{"compound": "ZnO (zinc(II) oxide)", "system": "copper–sodium defect pair (CuZn–NaZn), charge -1, spin 1/2, about Cs symmetry, nucleus: Na with 4 O at 2.18 to 2.22 Å, part of the defect, 3.11 Å from the atom with the most spin", "method": "HSE", "remark": "the isotropic part lacks core polarization", "isotropic ²³Na HFCC [MHz]": -0.60, "axial component (A∥ − A_iso)/2 of the sodium-23 hyperfine tensor [MHz]": 0.51}
{"compound": "bare tetragonal SrTiO3(001), TiO2-ended", "system": "ordered monolayer of the thiol C18H38S (R-SH → RS* + H*, R = octadecyl, H* on a surface anion), packing density 4.95 molecules/nm², 3 per supercell", "method": "rev-vdW-DF2", "remark": "not checked against measurements; protons moved, so the layer isn't quite the equation's product", "monolayer formation energy per molecule from the uncoated substrate and the vapor (negative values favorable) [eV]": -2.54, "reaction energy per unit area relative to the uncoated surface and gas-phase molecules (negative = favorable) [eV/nm²]": -12.6}
{"compound": "anatase titania", "space_group": "I41/amd", "system": "chromium-for-titanium substitution (CrTi), total magnetic moment 1 μB for q = +3 and 2 μB for q = +2", "method": "r2SCAN + one-dimensional multiphonon theory with HSE06 coupling", "remark": "the same atoms are lower as another defect; the spin is unsure; a lower electronic state was found; the carrier changes its orbital on the way; from an extrapolated curve; other routes probably dominate; such values missed their lab check badly, and real capture can be far faster", "direct multiphonon electron capture cross-section at 300 K, charge state +3 [cm²]": 1.6e-18}
{"compound": "monoclinic hafnium dioxide", "system": "indium–scandium defect pair (InHf–ScHf), charge -1, spin 1/2, about C1 symmetry, nucleus: Sc with 7 O at 2.09 to 2.26 Å, part of the defect, 2.1 Å from the atom with the most spin", "method": "DD-PBE0 on HSE06 geometries", "remark": "not checked against measurements; a lower, rearranged state exists", "e²qQ/h of ⁴⁵Sc [MHz]": -14.0}
{"compound": "Al3Ni2", "space_group": "P-3m1", "system": "zirconium-for-aluminum substitution (ZrAl), most stable of the symmetry-inequivalent sites, chemical-potential limits from the pure elements or the onset of spontaneous vacancies, other compounds neglected", "method": "optB86b-vdW on r2SCAN geometries", "remark": "not checked against measurements", "defect formation energy of dissolved Zr, Ni-rich chemical potentials, bulk Zr reference [eV]": 0.10, "defect formation energy of dissolved Zr, Al-rich chemical potentials, bulk Zr reference [eV]": 1.13}
{"compound": "gaseous AsH", "system": "name: arsenic monohydride", "method": "binary-encounter-Bethe (BEB) theory on G0W0 levels//ωB97X-D3(BJ)", "remark": "not checked against measurements", "rate coefficient for ionization by electron impact (Maxwell–Boltzmann distribution, k_BT_e = 2 eV) [m³/s]": 2.7e-16, "rate coefficient for ionization by electron impact (Maxwell–Boltzmann distribution, k_BT_e = 3 eV) [m³/s]": 1.9e-15, "rate coefficient for ionization by electron impact (Maxwell–Boltzmann distribution, k_BT_e = 5 eV) [m³/s]": 1e-14, "rate coefficient for ionization by electron impact (Maxwell–Boltzmann distribution, k_BT_e = 10 eV) [m³/s]": 4.4e-14}
{"compound": "3C-carborundum", "space_group": "F-43m", "system": "boron–carbon defect pair (BSi–CSi), 3C polytype, charge 0, Cs symmetry, atom: the defect's C, with 4 C as neighbours", "method": "r²SCAN", "largest eigenvalue of the on-site force-constant matrix (all other atoms held fixed) [eV/Å²]": 25.8, "second-largest eigenvalue of the single-atom Hessian (all other atoms frozen) [eV/Å²]": 21.0, "smallest eigenvalue of the on-site force-constant matrix with all other atoms held fixed [eV/Å²]": 17.1}
{"compound": "1T-HfS2", "space_group": "P-3m1", "system": "H on S's site", "method": "HSE", "remark": "a less sure level; may be too deep; this method missed its lab check", "donor ionization energy (+/0) [eV]": 0.13}
{"compound": "three-step Rh(EtCp)(chd)/O3/H2 thermal ALD process for Rh on Rh(111)", "system": "doses: 10 Pa for 2 s then 100 Pa for 10 s then 100 Pa for 10 s, with 5 s purges, chd: 1,3-cyclohexadiene", "method": "a mean-field microkinetic model on rev-vdW-DF2 (worse than guessing on published processes)", "remark": "this model missed its lab check; the model has no sink for the precursor's carbon, so any that stays limits growth; self-limited growth; not yet steady", "net Rh atom uptake per ALD cycle at 100 °C [atoms/nm²]": 0.25}
{"compound": "α-AlF3(01-12) at the hexacoordinated surface site", "system": "reaction Al(NMe2)2* + F* + Ga(NMe2)3(g) → Al(NMe2)3* + GaF(NMe2)2(g) at a top Al atom (originally bonded to 6 F), 1.92 nm² surface cell", "method": "rev-vdW-DF2//r2SCAN+rVV10", "remark": "not checked against measurements; a state may be metastable", "reaction energy ΔE for taking up the ligand [eV]": 0.26}
{"compound": "GaN (gallium(III) nitride)", "system": "arsenic–manganese defect pair (AsN–MnGa), charge -1, spin 5/2, about C3v symmetry, nucleus: Mn with 3 N at 2.05 Å and 1 As at 2.35 Å, part of the defect and with the most spin", "method": "HSE", "remark": "not checked against measurements", "e²Qq/h (⁵⁵Mn) [MHz]": 37.9, "ηQ": 0.00}
{"compound": "reaction Ti(N(CH3)2)2Cl2* + SiH3* → Ti(N(CH3)2)2Cl* + SiH3Cl* on Si/Ti-terminated C54-TiSi2(131) (axes a < b < c)", "method": "harmonic transition-state theory on RPBE//rev-vdW-DF2", "log10(kf/s⁻¹) at 200 °C, per site at unit coverages": 3.1, "log10(kf/s⁻¹) at 300 °C, per site at unit coverages": 5.2, "log10(kf/s⁻¹) at 400 °C, per site at unit coverages": 6.7, "log10 of the reverse rate constant in s⁻¹ at 300 °C, per site at unit coverages": 2.8}
{"compound": "gas-phase dissociative ionization e⁻ + Mg(SiMe3)2 → Mg(SiMe3)⁺ + SiMe3 + 2 e⁻", "method": "B2GP-PLYP-D3(BJ)//ωB97X-D3(BJ)", "remark": "not checked against measurements", "thermochemical threshold at 0 K [eV]": 7.96}
{"compound": "NiSi2 (nickel disilicide)", "space_group": "Fm-3m", "system": "scandium-for-silicon substitution (ScSi)", "method": "RPBE on r2SCAN geometries", "remark": "not checked against measurements", "Sc impurity formation energy, referenced to bulk Sc and bulk Si [eV]": -0.57}
{"compound": "a-Ga-Zn-O (cation ratio Ga:Zn = 1:1)", "system": "Ga atom (bonded to 4 O; 3.15 Å from the defect) at interstitial H (charge +1; as a hydroxyl; nearest metals Zn at 2.4 Å, Ga at 2.4 Å, Zn at 2.4 Å, Ga at 2.6 Å and Zn at 3.0 Å)", "method": "LAK on r2SCAN geometries", "remark": "such values missed their lab check; a learned potential made the glass", "⁷¹Ga quadrupole coupling C_Q (eQV_zz/h) [MHz]": -10.1}
{"compound": "Ti2N (dititanium nitride)", "space_group": "P42/mnm", "system": "solute Nb atoms, chemical potentials bounded by the elemental phases or spontaneous vacancy formation, competing compounds not considered", "method": "PBEsol on r2SCAN geometries", "remark": "not checked against measurements", "Ti-rich equilibrium activation enthalpy of interstitial diffusion, with its most stable site as the zero of energy [eV]": 5.81, "N-rich equilibrium activation enthalpy of interstitial diffusion, with its most stable site as the zero of energy [eV]": 8.02}